Computed values

non-crystalline ZrF₄, reaction Zr(acac)* + F* + Hacac(g) → Zr(acac)2* + HF(g) at a top Zr atom (originally bonded to 6 F), 1.39 nm² supercell
functional: ωB97M-V//r2SCAN+rVV10
remark: not checked against measurements; a state may be metastable; crowded by its periodic images; one site of one small amorphous model
reaction energy of the ligand's uptake: -0.63 eV

YF3(010), reaction Y* + F* + C2H6(g) → Y(C2H5)* + HF(g) at a top Y atom (originally bonded to 8 F), 1.66 nm² cell
functional: r2SCAN+rVV10
remark: not checked against measurements
reaction energy of the ligand's uptake: 2.90 eV

bare (0001) surface of hexagonal La₂O₃, reaction LaCl3(PMe3)* + PMe3(g) → LaCl3(PMe3)2* at a top La atom (originally bonded to 6 O), 1.20 nm² supercell
functional: HSE06-D3(BJ)//r2SCAN+rVV10
remark: not checked against measurements; a state may be metastable; the last uptake includes an O atom's return to its site
reaction energy of the ligand's uptake: -0.64 eV

InF₃(011̄2) facet, reaction InCl* + F* + HCl(g) → InCl2* + HF(g) at a top In atom (originally bonded to 6 F), 1.17 nm² supercell
functional: rev-vdW-DF2//r2SCAN+rVV10
remark: not checked against measurements; a state may be metastable
reaction energy of the ligand's uptake: -0.04 eV

m-ZrO₂(1̄11), clean surface, reaction Zr(tfac)2* + Htfac(g) → Zr(tfac)3* + H* (on O) (tfac = trifluoroacetylacetonate) at a top Zr atom (originally bonded to 6 O), 1.33 nm² supercell
functional: HSE06-D3(BJ)//r2SCAN+rVV10
remark: not checked against measurements; a state may be metastable; crowded by its periodic images; the last uptake includes an O atom's return to its site
reaction energy of the ligand's uptake: -0.13 eV

a-HfO₂ with an areal fluorine density of 6.7×10¹⁴ cm⁻², reaction Hf(acac)* + F* + Sn(acac)2(g) → Hf(acac)2* + SnF(acac)(g) at a top Hf atom (originally bonded to 5 F and 1 O), 1.19 nm² supercell
functional: HSE06-D3(BJ)//r2SCAN+rVV10
remark: not checked against measurements; a state may be metastable; crowded by its periodic images; one patch of a glass that a learned potential made; the surface is metastable, as it has a lower form
reaction energy of the ligand's uptake: -0.46 eV

fluorinated α-Al₂O₃ (0001) surface with an F coverage of 15.3 nm⁻², reaction Al(hfac)2* + F* + Hhfac(g) → Al(hfac)3* + HF(g) at a top Al atom (originally bonded to 3 O and 3 F), 1.37 nm² supercell
functional: rev-vdW-DF2//r2SCAN+rVV10
remark: not checked against measurements
reaction energy of the ligand's uptake: 0.25 eV

non-crystalline AlF₃, reaction Al(acac)2* + F* + Hacac(g) → Al(acac)3* + HF(g) at a top Al atom (originally bonded to 5 F), 1.39 nm² supercell
functional: r2SCAN+rVV10
remark: not checked against measurements; a state may be metastable; crowded by its periodic images; one site of one small amorphous model
reaction energy of the ligand's uptake: 0.77 eV

bare beta-Ga₂O₃(010), reaction Ga* + Hacac(g) → Ga(acac)* + H* (on O) at a top Ga atom (originally bonded to 3 O), 1.37 nm² supercell
functional: rev-vdW-DF2//r2SCAN+rVV10
remark: not checked against measurements; the surface is metastable, as it has a lower form
reaction energy of the ligand's uptake: -2.82 eV

GaF3(01-12) at its fivefold site, reaction GaCl* + F* + SiCl4(g) → GaCl2* + SiFCl3(g) at a top Ga atom (originally bonded to 5 F), 2.01 nm² cell
functional: ωB97M-V//r2SCAN+rVV10
remark: not checked against measurements; a state may be metastable
reaction energy of the ligand's uptake: -0.28 eV

non-crystalline HfF₄, reaction HfCl2* + F* + SiCl4(g) → HfCl3* + SiFCl3(g) at a top Hf atom (originally bonded to 6 F), 1.39 nm² supercell
functional: ωB97M-V//r2SCAN+rVV10
remark: not checked against measurements; a state may be metastable; one site of one small amorphous model
reaction energy of the ligand's uptake: -0.10 eV

NiCl2(10-14), reaction Ni* + Cl* + CH4(g) → Ni(CH3)* + HCl(g) at a top Ni atom (originally bonded to 5 Cl), 1.44 nm² cell
functional: rev-vdW-DF2//r2SCAN+rVV10
remark: not checked against measurements; another spin state is close in energy; its electronic state is in doubt
reaction energy of the ligand's uptake: 2.16 eV

HfF₄(100) facet, reaction HfH* + F* + H2(g) → HfH2* + HF(g) at a top Hf atom (originally bonded to 6 F), 1.52 nm² supercell
functional: ωB97M-V//r2SCAN+rVV10
remark: not checked against measurements
reaction energy of the ligand's uptake: 2.03 eV

bare wurtzite ZnO(10-10), reaction ZnCl2* + N2H4(g) → ZnCl2(N2H4)* at a top Zn atom (originally bonded to 3 O), 1.34 nm² cell
functional: RPBE//r2SCAN+rVV10
remark: not checked against measurements; a state may be metastable
reaction energy of the ligand's uptake: -0.90 eV

clean MgO(100) surface, reaction Mg* + Hacnac(g) → Mg(acnac)* + H* (on O) (acnac = 4-iminopent-2-en-2-olate) at a top Mg atom (originally bonded to 5 O), 1.41 nm² supercell
functional: ωB97M-V//r2SCAN+rVV10
remark: not checked against measurements
reaction energy of the ligand's uptake: -1.01 eV

amorphous AlOF, reaction Al* + F* + Si(CH3)3(OCH3)(g) → Al(OCH3)* + SiF(CH3)3(g) at a top Al atom (originally bonded to 4 F and 2 O), in a rebuilt form of the surface, 1.39 nm² cell
functional: HSE06-D3(BJ)//r2SCAN+rVV10
remark: not checked against measurements; one site of one small amorphous model
reaction energy of the ligand's uptake: -0.49 eV